{"formula": "the aqueous oxidation of the Si-Si bond of SiH2(OH)-SiH2F (a cluster model of silicon) by H2O2", "case": "3 further explicit waters, etchant at 1 mol/L, multistep oxidation", "xc": "LC-ωPBE-D3(BJ)/SMD//B3LYP-D4", "remark": "this method missed its lab check; in ωB97M-V/SMD it lies below a neighboring minimum, so is no barrier from that side", "Gibbs energy of activation for TS1 measured from the separated reactants (Si-O formation and H transfer, 25 °C) [kJ/mol]": 29.2}
{"formula": "clean C54-TiSi2(001)", "case": "inhibitor layer of pyridine (bound by pyridine → C5H4N* + H*), lateral cell area: 1.57 nm²", "xc": "RPBE//r2SCAN+rVV10", "remark": "r2SCAN+rVV10 missed its lab check on layers' densities and losses; the slab has a lower form", "saturation packing density, limited by available sites or by a loss of over 1.0 eV in energy gain relative to the first molecule [molecules per nm²]": 3.8}
{"formula": "S substituting for Cu at the (211) twin boundary in θ-CuAl2", "case": "solute coverage 2.71 atoms/nm²", "xc": "LAK + Landauer transport", "remark": "the same calculation in r2SCAN missed its lab check on pure metals' clean boundaries; may include another fault beside the boundary; the solute changed the boundary's structure; may not be converged", "increase in resistance-area product over the clean boundary [fΩ m²]": 0.369, "resistance-area product [fΩ m²]": 1.32, "mean electron reflection probability [%]": 55.1, "Landauer conductance per unit area [×10¹⁵ S/m²]": 0.4186}
{"formula": "adsorbed CH3CO on Mo(110)", "xc": "rev-vdW-DF2", "Bader net charge Q_ads [e]": -1.12, "adsorption-induced work function change at a coverage of one adsorbate per 1.12 nm² [eV]": -0.23, "ω_max of the adsorbate (harmonic) [cm⁻¹]": 2983}
{"formula": "SiBrCl2_ads → SiCl2_ads + Br_ads on silicon-terminated tetragonal WSi2(112)", "xc": "RPBE//rev-vdW-DF2", "remark": "the saddle is mainly another motion than the bond's breaking", "transition-state energy relative to the adsorbed reactant [eV]": 0.53}
{"formula": "the reaction Ru(CH3CH)Cp(CO)2* → RuCp(CO)2* + CH3CH* on Ru(10-15)", "xc": "rev-vdW-DF2", "remark": "this method puts whole depositions too far uphill", "ΔE of reaction with adsorbates at infinite separation [eV]": -1.36}
{"formula": "first transition state in the aqueous cleavage of the Si-C bond of Si(OSiH3)(OH)2-CH3 (a cluster model of a low-k organosilicate) by OH⁻", "case": "3 further explicit waters, etchant at 1 mol/L, associative path; at this point: Si-O forms and H transfer", "xc": "ωB97M-V/SMD//B3LYP-D4", "Si-C WBO (bond to leaving group)": 0.78, "IAO charge on the central Si atom [e]": 1.79, "IAO atomic charge on the departing C atom [e]": -0.93, "Wiberg bond index of the forming Si–O bond": 0.21}
{"formula": "a-In-Zn-O (cation ratio In:Zn = 1:5)", "case": "In atom (neighbours O at 2.04, 2.08, 2.12, 2.13 and 2.20 Å; nearest metal Zn at 2.86 Å), defect-free, melt-quenched sample 2", "xc": "r²SCAN", "remark": "not checked against measurements; a learned potential made the glass", "In 1s BE shift (initial state only) vs. mean In BE of the defect-free film [eV]": -0.56}
{"formula": "transition state of the gas-phase protolysis Ru(C2H5)Cp(CO)2 + HN(CH3)2 → Ru(N(CH3)2)Cp(CO)2 + C2H6", "case": "on the singlet surface", "xc": "ωB97X-D3(BJ)", "incipient H–C bond distance [Å]": 1.41, "Mayer bond order of the incipient H···C bond": 0.57}
{"formula": "underdense amorphous InGaZnO4 of density 5.24 g/cm³", "case": "O atom (bonded to 2 In and 1 Ga; 3.70 Å from the defect) at interstitial H (charge +1; as a hydroxyl; nearest metals Ga at 2.4 Å, Zn at 2.4 Å, In at 3.1 Å, Ga at 3.3 Å and Ga at 3.3 Å)", "xc": "r²SCAN", "remark": "such values missed their lab check; a learned potential made the glass", "¹⁷O quadrupolar coupling constant C_Q [MHz]": 4.94, "EFG asymmetry parameter η": 0.29}
{"formula": "cleavage of the Si–H bond in the Si(GeH3)(SiH3)(OH)–H cluster model of SiGe by OH⁻ in aqueous solution", "case": "3 added explicit waters, c(etchant) = 1 mol/L, along the associative path", "xc": "PBE0-D3(BJ)/SMD//B3LYP-D4", "remark": "this method missed its lab check", "Gibbs energy of activation at 25 °C taken as the largest increase from the reactants or any preceding minimum [kJ/mol]": 53.5, "per-bond log10 TST rate (rate in s⁻¹) for 1 M etchant at T = 25 °C": 3.4}
{"formula": "Hf0.5Zr0.5O2 in the orthorhombic Pbcn structure with 12.5% Te substitution on the cation sublattice", "case": "zero external stress, random alloy modelled by one Hf14Zr14Te4O64 SQS", "xc": "GGA-PBEsol", "remark": "not checked against measurements", "smallest of the three pseudocubic lattice parameters [Å]": 5.034, "median of the three pseudocubic lattice parameters [Å]": 5.197, "longest pseudocubic lattice parameter [Å]": 5.599}
{"formula": "gas-phase dissociation TeMeCl → TeCl + CH3", "xc": "B2GP-PLYP-D3(BJ)//ωB97X-D3(BJ)", "remark": "not checked against measurements", "ΔE_diss(0 K) [eV]": 2.17}
{"formula": "adsorbate-free CoSi2(111) cut to expose an intact Si-Co-Si sandwich layer", "case": "In atom (in Cl2In; bonded to 2 Cl, and to Co and 2 Si of the surface) of reacted InCl3 (split into Cl2In (on Co and Si) and Cl (on Co and Si)), surface concentration Γ = 0.91 nm⁻²", "xc": "PBEsol ΔSCF on r2SCAN+rVV10 geometries", "remark": "not checked against measurements; other products may be lower", "indium 3d5/2 core-electron binding energy shift (ΔCEBE) from In bonded to 3 Cl in gaseous InCl3, after addition of the work function of the surface without adsorbate [eV]": -3.41}
{"formula": "gas-phase reaction HiPr-amd → CH3CH(CH3)NC(CH3)NC(CH3)CH3 + H2", "case": "HiPr-amd: N,N'-diisopropylacetamidine", "xc": "transition-state theory on ωB97M-V//PBE0-D3(BJ) with Lindemann falloff", "remark": "this method missed its lab check on main-group rates", "log10 k(T, p) in s⁻¹ for T = 300 °C, p = 100 Pa, bath gas N2": -8.3}
{"formula": "methylated a-SiO2 (SiOCH model) with 2.8 Si-CH3 and 1.4 OH per nm²", "case": "reaction O-H* + BuCCH → O-(BuCCH·H)* (BuCCH = 1-hexyne), 1.45 nm² surface unit cell, gas-phase pressure of 10 Pa", "xc": "transition-state theory on rev-vdW-DF2//r2SCAN+rVV10", "remark": "this method missed its lab check on sticking probabilities; one patch of a glass that a learned potential made; the slab may have a lower form", "Arrhenius activation energy E_a with the adsorbed state as initial state, T = 250 °C [eV]": 1.78, "log10 of the first-order rate constant for reaction of the adsorbed species, in s⁻¹, at 250 °C": -5.2, "log10 of the back-reaction rate constant in s⁻¹ at 250 °C": -12.5, "log10 of the fraction of impinging molecules that react at 250 °C": -16.4}
{"formula": "OH-terminated monoclinic HfO2(-111) (2.3 terminal and 2.3 bridging OH nm⁻²)", "case": "reaction HfCl4 → HfCl3* + Cl*, 1.31 nm² surface unit cell, gas-phase pressure of 10 Pa", "xc": "transition-state theory on ωB97M-V//r2SCAN+rVV10", "remark": "r2SCAN+rVV10 missed its lab check on sticking probabilities; a higher saddle may lie on the way; other bonds change too; the product can fall back, so it assumes a further step that takes 1 s", "log10 of the net rate per site in s⁻¹ at 150 °C, for this reaction in the absence of competing ones": -1.0, "log10 of the net rate per site in s⁻¹ at 250 °C, for this reaction in the absence of competing ones": -0.9, "log10 of the net rate per site in s⁻¹ at 350 °C, for this reaction in the absence of competing ones": -0.8, "log10 of the net rate per site in s⁻¹ at 450 °C, for this reaction in the absence of competing ones": -0.8}
{"formula": "amorphous Si3N4 (NH2: 4.3 nm⁻², NH: 4.3 nm⁻²)", "case": "Hf atom (bonded to 4 I, and to 2 N of the surface) of intact adsorbed HfI4, surface concentration Γ = 0.86 nm⁻²", "xc": "r2SCAN on r2SCAN+rVV10 geometries", "remark": "one small patch, and a learned potential made the glass; the surface is metastable, as it has a lower form; at best metastable, as a reacted form is lower", "ground-state Bader charge of Hf [e]": 2.15}
{"formula": "L21 ScCu2In", "case": "single-crystalline, specularity parameter p = 0, average over crystal orientations", "xc": "PBEsol + a Boltzmann size-effect model", "remark": "not checked against measurements; its bulk resistivity comes from a calculation that missed its lab check", "ρ(295 K) of a square wire, w = h = 5 nm [micro-ohm cm]": 40.9, "ρ(295 K) of a square wire, w = h = 10 nm [micro-ohm cm]": 27.2, "ρ(295 K) of a square wire, w = h = 20 nm [micro-ohm cm]": 20.4, "ρ(295 K) of a square wire, w = h = 50 nm [micro-ohm cm]": 16.4}
{"formula": "polar orthorhombic (Pca21) HfO2 with Ca on 3.12% of the cation sites and compensating vacancies on 1.56% of the O sites", "case": "Hf31CaO63 SQS (one configuration), (001) film, in-plane strain -1% biaxial, single domain, long axis labelled 1, polarization axis labelled 3 with its sense taken from the fluorite parent", "xc": "GGA-PBEsol", "remark": "not checked against measurements", "piezoelectric modulus e33 [C m⁻²]": -0.95, "piezoelectric modulus e31 [C m⁻²]": -0.95, "piezoelectric modulus e32 [C m⁻²]": -1.36, "piezoelectric modulus e15 [C m⁻²]": -0.09, "piezoelectric modulus e24 [C m⁻²]": 0.69}
{"formula": "dissociative attachment of a free electron to RhS2 (gas phase, products RhS⁻ and S)", "xc": "CCSD(T)//ωB97X-D3(BJ)", "remark": "not checked against measurements; some of this molecule's thresholds have a large triples correction; a ground state's spin is unsure; a species has a lower, rearranged form", "0 K thermochemical limit for the reaction [eV]": 1.42}
{"formula": "decomposition of adsorbed CHCHCHCHCCHC to adsorbed CHCHCCHC and adsorbed C2H2 on the Rh(111) surface", "xc": "optB88-vdW//rev-vdW-DF2", "remark": "the same calculation in rev-vdW-DF2 missed its lab check", "transition-state energy relative to the adsorbed reactant [eV]": 1.23}
{"formula": "aqueous-phase [Co(HO2)(H2O)5]2+", "case": "octahedral, quintet, ligand bound by 1 O, protonated at O; ligand, in any protonation state: peroxide", "xc": "B3LYP-D4/C-PCM with no outer waters", "remark": "a ligand is largely a radical, so the oxidation state is only formal", "O-H bond distance (most positive H) [Å]": 0.973, "vibrational zero-point energy [kJ/mol]": 368.1, "CN_Co": 6}
{"formula": "clean RuAl(110)", "case": "surface Ru atom (bonded to H, 6 Al and 4 Ru, and to C of the adsorbate; level with the adsorbate-free surface's top heavy atom) beside reacted Sn(NMe2)4 (split into C6H18N3Sn (on Al and Ru) and C2H6N (on Al and Ru)), surface concentration Γ = 1.00 nm⁻²", "xc": "PBEsol ΔSCF on r2SCAN+rVV10 geometries", "remark": "its lab check passed, but had no case like this; its calibration, in a metal, may not carry over; other products may be lower", "Ru 3d5/2 core-level binding energy (CLBE, Fermi-level reference, aligned to one measured peak) [eV]": 278.61}
{"formula": "tetragonal KNbO3(001) thin film (space group P4mm) with aluminum (001) top and bottom electrodes shorted together", "case": "17 cation planes thick, ending in KO, fcc Al strained to fit the film, abrupt single-domain model", "xc": "RPBE on r2SCAN+rVV10 geometries", "remark": "not checked against measurements; an electrode reconstructed; sensitive to the k-mesh; carriers spilled into the film in r2SCAN+rVV10, so barriers and fields reflect a pinned band edge, not the interface", "normal component of the electric field within the film (negative if directed against the polarisation) [MV/cm]": -0.8}
{"formula": "Si(100)-p(2×2) (clean, buckled dimers)", "case": "C atom (bonded to 2 H, N and C; one of 2 alike) of intact adsorbed HNEt2, surface concentration Γ = 0.85 nm⁻²", "xc": "HSE06 ΔSCF on r2SCAN+rVV10 geometries", "remark": "not checked against measurements", "core-level C 1s binding-energy shift (relative to C bonded to 2 H, N and C in gaseous HNEt2) [eV]": 0.25}
{"formula": "the aqueous conversion of [NiCl3(H2O)3]⁻ (octahedral, triplet) to [NiCl3(H2O)]⁻ (tetrahedral, triplet)", "case": "balanced by liquid water", "xc": "r2SCAN-D4/SMD//B3LYP-D4 with no outer waters", "remark": "not checked against measurements", "standard Gibbs free energy change at 25 °C [kJ/mol]": 14.2}
{"formula": "interstitial H at the metastable form of the coincidence interface of Si-terminated NiSi2(111) with O-terminated α-quartz SiO2(0001)", "case": "one solute atom per 0.88 nm², matched at 7:4 surface cells, rotated by 19.1°, SiO2 strained by 2.4% and 2.4%", "xc": "r²SCAN", "remark": "this method missed its lab check; an idealized interface, with no sites tried inside the SiO2; the partner has distorted; the clean interface may be only metastable; the fracture surfaces are metastable; the conductor would break within itself first; the bare oxygen-rich face may have a lower form", "Rice-Wang strengthening energy per solute atom (positive = strengthening, negative = embrittling), solute remaining on the NiSi2 surface [eV]": -0.23, "W_sep(segregated) − W_sep(clean) per unit area, solute on the NiSi2 fracture surface [J/m2]": -0.04}
{"formula": "gas-phase reaction TiF4(NH3) → TiF4 + NH3", "xc": "a collision-limit estimate on CCSD(T)//PBE0-D3(BJ)", "remark": "not checked against measurements", "upper limit of log10 k∞ (k∞ in s⁻¹) at 200 °C": 8.1, "upper limit of log10 k∞ (k∞ in s⁻¹) at 300 °C": 9.6, "upper limit of log10 k∞ (k∞ in s⁻¹) at 400 °C": 10.6}
{"formula": "C substituting for O in an orthorhombic Hf0.5Zr0.5O2 stack between TiN(111) electrodes with 5.6 nm⁻² excess O", "case": "6.7 Å from the surface atomic plane of the electrode at interface 1, on an orthorhombic Hf0.5Zr0.5O2 site coordinated to 2 Hf and 1 Zr, areal concentration 6.3×10¹³ cm⁻²", "xc": "HSE", "remark": "one site in one model; includes a wider rearrangement of the stack; run without spin; not checked against measurements", "defect formation energy at the Fermi energy of the electrode relative to graphite and O2 molecules [eV]": 5.57}
{"formula": "Al,Sc-codoped polar orthorhombic (Pca2_1) Hf0.5Zr0.5O2 with Al on 6.25% and Sc on 6.25% of the cation sites and compensating vacancies on 3.12% of the O sites", "case": "zero external stress, random alloy modelled by one Hf14Zr14Al2Sc2O62 SQS", "xc": "r2SCAN+rVV10", "remark": "a more distorted form of the stress-free polar phase is lower", "mean strain-clamped static permittivity, electronic plus ionic": 25.8, "clamped static relative permittivity along a (long axis)": 21.0, "ε_22^S (static)": 24.9, "low-frequency dielectric constant along [001], the polar axis, at constant strain": 31.3}
{"formula": "amorphous SiCN:H dielectric whose H atomic fraction is 39% (represented by Si36N22C28H54)", "case": "reaction Si-H + H2O → Si-OH + H2 of one molecule with one Si-H bond, at one 1.48 Å bond picked for a low product, with the attacked Si bonded to 2 H, 1 N and 1 C, and the leaving H to 1 Si", "xc": "transition-state theory on r2SCAN+rVV10", "remark": "not checked against measurements; the glass is a bond-switching model; no tunnelling or back reaction", "lg A at 25 °C (prefactor A in s⁻¹, incl. ZPVE contribution)": 12.6, "log10 of the first-order rate constant in s⁻¹ at 400 °C for a molecule adjacent to the bond": -0.7, "log10 of the reaction rate per bond in s⁻¹ at 400 °C, in equilibrium with the gas at 1 bar": -3.7, "lg A at 400 °C (prefactor A in s⁻¹, incl. ZPVE contribution)": 11.5, "log10 of the first-order rate constant in s⁻¹ at 900 °C for a molecule adjacent to the bond": 4.1, "log10 of the reaction rate per bond in s⁻¹ at 900 °C, in equilibrium with the gas at 1 bar": 0.3}